[DFT (PBE)] TaScO2 (Pnnm), under biaxial strain of +0.5% in the (100) plane: calculated band-gap energy = 0.0 eV